Calculated properties

monoclinic HfO2 (P2_1/c), substitutional Mg on the Hf site next to substitutional Nb on the Hf site (Mg_Hf–Nb_Hf), charge -2, spin 1/2, about C1 symmetry, nucleus: Hf with 7 O at 2.06 to 2.27 Å, 3.28 Å from the atom with the most spin
functional: HSE06
remark: hardly checked against measurements for such a metal; the isotropic part lacks core polarization
isotropic hyperfine coupling constant of ¹⁷⁷Hf: 9.73 MHz
dipolar ¹⁷⁷Hf hyperfine coupling constant T (A∥ = a_iso + 2T): 0.27 MHz